Simulation summary

Q: What does DFT-r2SCAN give for solute Mn atoms in Mo$_{2}$C [Pbcn] (chemical potentials bounded by the elemental phases or spontaneous vacancy formation, competing compounds not considered) (remark: this method missed its lab check; this route is in doubt)?
A: The Q (V_Mo mechanism, equilibrium, Mo-rich, from the most stable site) is 4.95 eV and the C-rich equilibrium activation enthalpy of diffusion via V_Mo, with its most stable site as the zero of energy is 4.69 eV.

Q: What does PBEsol on r2SCAN geometries give for dissolved Co in Mo3Al [Pm-3n] (rich limits set by the pure elements or spontaneous vacancies, ignoring other compounds) (remark: the same calculation in r2SCAN missed its lab check; this route is in doubt)?
A: The Q (V_Mo mechanism, equilibrium, Mo-rich, from the most stable site) is 6.42 eV and the Al-rich equilibrium activation enthalpy of diffusion via V_Mo, with its most stable site as the zero of energy is 5.55 eV.